Task: estimate the PBEsol ΔSCF on HSE06 geometries result for a Si atom (bonded to 3 Si at 2.35 to 2.63 Å and 1 Ge at 2.40 Å; 2.1 Å from the defect's centre; 2.1 Å into the Si0.5Ge0.5 from the interface) at a Ge vacancy (charge -2; 3.5 Å into the Si0.5Ge0.5 from the interface) in a stack of coherent epitaxial Si0.5Ge0.5 film on Si(001) (remark: atoms' shifts narrowly missed their lab check; one small model of the interface; the frozen core made Si's shifts 12% too large in test molecules).
Answer: Si 2p binding energy minus its average over interior sites of the Si0.5Ge0.5 without the defect -0.59 eV, ΔE_init(Si 2p) relative to the mean binding energy inside defect-free Si0.5Ge0.5 -0.41 eV and Si 2p core-level shift due to final-state screening, measured from the interior average of the Si0.5Ge0.5 with the defect absent -0.18 eV

Q: What does r²SCAN give for ZnSe (F-43m) with P on 3.12% of the Se sites (6.9×10²⁰ cm⁻³) (periodic array of neutral dopants, at the undoped r2SCAN lattice, no spin-orbit coupling) (remark: not checked against measurements)?
A: The ratio of doped to pristine band group velocity at the Fermi level, with supercell folding corrected for is 0.98, the unfolded spectral weight at the Fermi level is 78 %, the P contribution to the band at the Fermi level is 11 % and the contribution of the replaced host atom to the band at the Fermi surface before doping is 2.4 %.

Q: What does DD-RSH-CAM give for Cd on Si's site in diamond cubic Si (Fd-3m) (remark: unreliable, as a larger cell changes the relaxation energy greatly)?
A: The reorganisation energy λ for hole capture by a centre of charge -1 is 0.09 eV.

Q: What does HSE give for a Si dangling bond (backed by two Si and one Ge, a model of the Pb1 centre) near the interface of SiO2/Si0.75Ge0.25(001) interface with the Si0.75Ge0.25 strained to Si (1.0 Å into the Si0.75Ge0.25 from interface 1, total charge 0, reaction: Si-Cl + H2O → Si-OH + HCl) (remark: one path at one site in one model; not checked against measurements)?
A: The ETS − EIS is 1.24 eV, the reverse activation energy is 0.67 eV and the ΔE_rxn is 0.57 eV.

Task: estimate the r²SCAN on r²SCAN+rVV10 geometries result for a Si atom (in C8H20N2Si; bonded to H and 2 N, and to 2 Mo of the surface) of reacted SiH2(NEt2)2 (split into C8H21N2Si (on Mo) and H (on Mo)) on clean Mo(110) (θ = 0.65 nm⁻²) (remark: other products may be lower).
Answer: Bader charge on Si in the ground state 1.97 e, q_Bader(Si) with the core hole (hole charge included) 1.25 e and extra electrons in the adsorbate's Bader volumes with the core hole relative to the ground state (overestimate of charge transfer) 1.22

Q: What does DFT-LDA give for layered hexagonal (held flat) AlN with Zn on 12.5% of the cation sites and Ge on 12.5% of the cation sites (stress-free, one quasi-random Al36Zn6Ge6N48 cell) (remark: not checked against measurements)?
A: The lattice parameter a is 3.286 Å and the unit-cell parameter c is 4.226 Å.

Task: estimate the r²SCAN+rVV10//rev-vdW-DF2 result for HCl(ads) → Cl(ads) + H(ads) on IrSi(011) (Si termination, axes b < a < c) with 12.7 F nm⁻² preadsorbed (periodic surface cell of 1.57 square nanometres) (remark: the same calculation in rev-vdW-DF2 missed its lab check on clean surfaces' barriers; the surface itself rearranges; the layer rearranges into a lower form than its reference; the layer has a lower arrangement that the search missed; counts from the reactant's rearranged layer; the search may have missed a lower arrangement of the layer; may include a further rebuilding of the surface; the layer is metastable; only an estimate, as no saddle converged; the top lies below the separated reactants or products).
Answer: activation barrier relative to the adsorbed reactant -0.39 eV

Task: estimate the rev-vdW-DF2 on r²SCAN+rVV10 geometries result for one Kr atom in Zr2Al2O7 glass (most favorable site in one cell, center to nearest glass atom 2.4 Å before insertion, shortest contact after insertion 2.73 Å for Kr–O) (remark: not checked against measurements; a learned potential made the glass; bonds of the glass change).
Answer: E(host + dissolved gas) − E(host) − E(free gas) 1.85 eV

Task: estimate the r²SCAN+rVV10//rev-vdW-DF2 result for MoCl5 adsorbed on Si-terminated tetragonal MoSi2(112) precovered with 6.5 Cl per nm² (1.24 nm² cell) (remark: the same calculation in rev-vdW-DF2 missed its lab check on clean surfaces; the surface itself rearranges; the layer rearranges into a higher form than its reference, and a lower one may exist; an adsorbed state may be short-lived; may include a further rebuilding of the surface).
Answer: surface binding energy of the adsorbate, Eb (negative if bound) -1.60 eV

Q: What does r²SCAN+rVV10 give for the band of the symmetric C-H stretch of CH3 bonded to Si (3 modes per cell) at the reacting site after the step O-H* + SiMe3(NMe2) → O-SiMe3* + HNMe2 on a-HfO2 surface at a coverage of 6.7 OH/nm² (slab model with a cell area of 1.2 nm²) (remark: not checked against measurements; one small patch, and a learned potential made the glass; the product may have lower forms)?
A: The absolute IR intensity A per cell (E-field perpendicular to the surface) is 3.2 km/mol.

Task: estimate the RPBE ΔSCF on r²SCAN+rVV10 geometries result for an O atom (bonded to 2 Si and Ti of the surface) of reacted SO2 (split into 2 × O (on Si and Ti) and S (on Si and Ti)) on pristine C54 TiSi2(001) (θ = 0.64 nm⁻²) (remark: not checked against measurements; the thin slab distorts; the surface is metastable, as it has a lower form; other products may be lower).
Answer: BE(O 1s) + Φ(adsorbate-free surface) − BE(O 1s, O bonded to S in SO2 gas) -4.82 eV

Task: estimate the HSE06//r²SCAN+rVV10 result for a rearranged form of bare monoclinic ZrO2(001), after replacing 0.9 O per nm² by 2 Cl each (1.07 nm² cell).
Answer: shift of the vacuum level from the unmodified surface, relative to the potential deep in the slab 0.31 eV

Task: estimate the HSE06 on r²SCAN geometries result for a Ga atom (bonded to 4 O; 3.41 Å from the defect) at an O vacancy holding two H (charge 0; as two H on metals; the missing O was bonded to 3 Ga; nearest metals Ga at 1.9 Å, Ga at 2.2 Å, Ga at 2.6 Å, Ga at 2.7 Å and Ga at 2.9 Å) in Ga2O3 in the amorphous phase (remark: such values missed their lab check; a learned potential made the glass).
Answer: ⁷¹Ga C_Q 21.7 MHz

Q: What does HSE06 on r²SCAN geometries give for an O atom (bonded to 3 In and 1 Zn; 3.14 Å from the defect) at an O vacancy holding one H (charge -1; as H on metal; the missing O was bonded to 2 In and 1 Zn; nearest metals In at 1.5 Å, In at 1.8 Å, Zn at 2.1 Å, Ga at 3.3 Å and Zn at 3.5 Å) in amorphous InGaZnO4 with a low mass density of 5.24 g cm⁻³ (remark: such values missed their lab check; a learned potential made the glass; it may ionize in a larger cell; metals trap two of the electrons, and in HSE06 such forms are almost never as stable as charge +1)?
A: The electric quadrupole coupling constant C_Q of the O-17 nucleus is 2.57 MHz.

Q: What does HSE06 on r²SCAN geometries give for the nearest metal to an H on metal at an O vacancy holding two H (charge 0) in amorphous Ga-Zn oxide (Ga:Zn = 2:1) (remark: such values missed their lab check; a learned potential made the glass)?
A: The absolute ⁷¹Ga C_Q (mean of 15 sites where that metal is Ga) is 20.2 MHz, the minimum absolute ⁷¹Ga quadrupolar coupling constant C_Q among 15 sites where that atom is Ga is 7.5 MHz, the ⁷¹Ga nuclear quadrupole coupling constant C_Q (largest absolute value, 15 sites with Ga in that position) is 35.0 MHz and the 1σ variability of the ⁷¹Ga QCC magnitude (C_Q) among 15 Ga sites is 6.8 MHz.

Q: What does binary-encounter-Bethe (BEB) theory on G0W0 levels//ωB97X-D3(BJ) give for gaseous GaMe2(CH2SiMe3) (name: dimethyl(trimethylsilylmethyl)gallium) (remark: not checked against measurements)?
A: The Maxwell-averaged electron ionisation rate coefficient ⟨σv⟩ at Te = 2 eV is 6.4e-16 m³/s, the Maxwell-averaged electron ionisation rate coefficient ⟨σv⟩ at Te = 3 eV is 5.4e-15 m³/s, the Maxwell-averaged electron ionisation rate coefficient ⟨σv⟩ at Te = 5 eV is 3.6e-14 m³/s and the Maxwell-averaged electron ionisation rate coefficient ⟨σv⟩ at Te = 10 eV is 1.9e-13 m³/s.

Task: estimate the harmonic transition-state theory on r²SCAN+rVV10//rev-vdW-DF2 result for the conversion of adsorbed Ir(CH2CHCH2)(CO)3 and adsorbed oxygen into adsorbed Ir(CH2CHCH2)(CO)2 and adsorbed CO2 on Ir(100) (remark: the same calculation in rev-vdW-DF2 missed its lab check on barriers; only an estimate, as no saddle converged).
Answer: log₁₀(k1/s⁻¹), forward step, per site with θ = 1 for each adsorbed reactant, T = 200 °C -0.4, log₁₀(k1/s⁻¹), forward step, per site with θ = 1 for each adsorbed reactant, T = 300 °C 2.0, log₁₀(k1/s⁻¹), forward step, per site with θ = 1 for each adsorbed reactant, T = 400 °C 3.7 and log10 of the reverse rate coefficient in s⁻¹ per surface site at 300 °C, for unit coverages of the reacting species 5.6

Task: estimate the PBEsol on HSE06 geometries result for the Li(Mg)–N(O) pair in cubic MgO (Fm-3m) (charge -1, spin 1/2, about C4v symmetry, nucleus: Mg with 5 O at 2.08 to 2.15 Å and 1 N at 2.10 Å, 2.1 Å from the atom with the most spin, mean of 4 alike) (remark: the isotropic part lacks core polarization).
Answer: isotropic hyperfine constant a(²⁵Mg) 3.62 MHz and anisotropic ²⁵Mg hyperfine coupling constant b (A∥ = a + 2b) -0.19 MHz

Q: What does r²SCAN+rVV10 give for a surface Si atom (bonded to O and 2 C, and to C of the adsorbate; 1.3 Å below the adsorbate-free surface's top heavy atom) beside reacted C2H2 (turned into C3H5 (with CH3 from the slab, on Si)) on (101) surface of α-cristobalite SiO2 bearing 2.4 trimethylsiloxy and 2.4 OH groups per square nanometer (θ = 0.61 nm⁻²) (remark: one of several forms of this termination; other products may be lower)?
A: The r(Si-O) is 1.67 Å, the smallest bonded Si–C distance is 1.86 Å, the maximum Si–C bond length is 1.87 Å and the Si–C bond length to the adsorbate is 1.86 Å.

Task: estimate the r²SCAN result for a free-standing 0.22 nm thick (100) film of TaC (Fm-3m) (1 atomic layer) (remark: not checked against measurements; magnetic here, unlike the bulk, perhaps spuriously).
Answer: per-atom excess energy E_exc vs. bulk (0 K) 1.513 eV atom⁻¹ and surface excess energy based on nominal area at 0 K 2.43 J/m2

Task: estimate the r²SCAN ΔSCF on r²SCAN+rVV10 geometries result for a surface O atom (bonded to H, and to Si of the adsorbate; donating an H bond to O; 0.2 Å above the adsorbate-free surface's top heavy atom) beside reacted SiHCl3 (split into Cl3HOSi (with OH from the slab, with no bond to the surface) and H (on Ge)) on Ge(100)-(2×1), with one OH and one H on each dimer, and every OH on the same side of the row (coverage 0.78 per nm²) (remark: its lab check passed, but had no case like this; other products may be lower).
Answer: O 1s binding energy (referenced to the vacuum level of the adsorbate-free surface, calibrated to one measured line) 536.94 eV

Task: estimate the r²SCAN+rVV10 result for a single Fe adatom on bare NiAl(110).
Answer: shortest interatomic distance to Ni at the top of the lowest hopping barrier 2.21 Å, saddle-point height over the outermost atom of the clean surface, lowest-energy hopping path 1.73 Å, net atomic charge from Bader analysis at the saddle of the easiest hop -0.06 e and Hirshfeld spin moment (absolute value) of the diffusing adatom at the top of the lowest hopping barrier 3.27 Bohr magnetons

Task: estimate the r²SCAN with half a core hole result for an O atom (of a hydroxyl; neighbours In at 2.25 Å (which has 6 O), In at 2.25 Å (6 O), In at 2.63 Å (6 O); H at 0.972 Å; 0.97 Å from the defect) at interstitial H (charge +1; as a hydroxyl; nearest metals Ga at 2.5 Å, In at 2.5 Å, In at 2.6 Å, In at 2.6 Å and In at 3.1 Å) in amorphous In-Ga mixed oxide with a molar In-to-Ga ratio of 3:1 (spectral broadening 1 eV, measured ZnO peak used as the energy calibration standard) (remark: such values missed their lab check; a learned potential made the glass).
Answer: oxygen K-edge photoabsorption onset (defined by σ reaching 0.25 Mb) 533.57 eV, intensity-weighted mean energy of the O K-edge absorption (528–548 eV) 539.48 eV and O K-edge XAS peak position (only peak) 538.2 eV

Q: What does RPBE at r²SCAN's lattice give for the Al(La)–Va(O) pair in A-La2O3 (Q = 0, O site with 4 nearest neighbours, C1 (near-Cs) symmetry)?
A: The average distance between the defect Al atom and 3 neighboring O atoms is 1.877 Å.

Q: What does DFT-LDA give for ZrO2 (polar orthorhombic Pca2₁) doped with Sc on 12.5% of the cation sublattice and charge-balanced by vacancies on 3.12% of O sites (one Zr28Sc4O62 quasi-random supercell as a single-domain (111) film, equibiaxial strain of 0%, Voigt axes set with 1 on the long axis and 3 on the polarization vector counted from the fluorite structure) (remark: not checked against measurements; the polar phase is strongly distorted; functionals disagree widely)?
A: The piezoelectric tensor element e33 is 0.48 C/m².

Task: estimate the r²SCAN+rVV10 result for (B, Y) co-doped layered hexagonal AlN with 4.17% B and 4.17% Y on the cation sites, layers held flat (zero pressure, one Al44B2Y2N48 SQS) (remark: not checked against measurements).
Answer: lattice parameter a 3.281 Å and unit-cell parameter c 4.249 Å

Q: What does r²SCAN ΔSCF give for an O atom (neighbours Ga at 1.86 Å (which has 4 O), Zn at 1.94 Å (4 O), Zn at 2.01 Å (4 O), In at 2.32 Å (6 O)) in amorphous In-Ga-Zn-O (In:Ga:Zn = 1:1:2) (sample 7, generated by quenching, no defect introduced) (remark: not checked against measurements; a learned potential made the glass)?
A: The O 1s core-level shift (CLS) from the mean O binding energy in the pristine film is 0.38 eV.

Task: estimate the PBE0-D3(BJ)/SMD//B3LYP-D4 result for the aqueous cleavage of the Sn-O bond of Sn(CH3)(OH)2-OSn(OH)2CH3 (a cluster model of a tin-oxo resist) by water (helped by NH3) (microsolvated by 3 additional H2O, c(etchant) = 1 mol/L, bond hydrolysis) (remark: this method missed its lab check; includes the metal's uptake of water; the metal may hold too few waters; forms with a further bridge, which can be much lower, were left out).
Answer: G_rel of the reactant complex (RC) at 25 °C, with the infinitely separated reactants set to zero -30.2 kJ mol⁻¹, activation free energy ΔG‡ for breaking the Sn-O bond at 25 °C (referenced to infinitely separated reactants) 8.0 kJ mol⁻¹ and ΔGPC relative to isolated reactants (T = 25 °C) -14.7 kJ mol⁻¹

Q: What does r²SCAN+rVV10 on rev-vdW-DF2 geometries give for an ordered monolayer of the phosphonic acid C11H23O3P (R-PO(OH)2 → RPO3H* + ½ H2, R = undec-10-enyl) on clean Al(111) (2-molecule cell, 4.15 molecules/nm²) (remark: this kind of calculation missed its lab check; such changes were mostly too negative; a thicker slab binds a little more weakly)?
A: The Φ_coated − Φ_uncoated is -1.57 eV.

Task: estimate the G0W0@ωB97X-D3(BJ)//ωB97X-D3(BJ) result for gaseous Hnacnac (name: N,N'-dimethyl-2,4-pentanediimine (enamine)).
Answer: EB of occupied level 13 (numbered from the HOMO, degenerate levels grouped) 15.5 eV, EB of occupied level 14 (numbered from the HOMO, degenerate levels grouped) 15.9 eV, EB of occupied level 15 (numbered from the HOMO, degenerate levels grouped) 16.4 eV, EB of occupied level 16 (numbered from the HOMO, degenerate levels grouped) 17.7 eV and EB of occupied level 17 (numbered from the HOMO, degenerate levels grouped) 18.6 eV

Task: estimate the TASK on r²SCAN+rVV10 geometries result for 2H-WS2 (P63/mmc) with Mo on 4.17% of the W sites (7.7×10²⁰ cm⁻³) (bulk layered crystal, periodic array of neutral dopants, at the undoped r2SCAN+rVV10 lattice, no spin-orbit coupling) (remark: not checked against measurements).
Answer: free carriers per dopant in the host bands 0.00

Q: What does r²SCAN give for a free-standing 0.44 nm diameter [100] nanowire of HfN (Fm-3m) (6 atoms per repeat, as Hf3N3) (remark: this method missed its lab check on elements' work functions; magnetic here, unlike the bulk, perhaps spuriously)?
A: The work function Φ is 2.59 eV.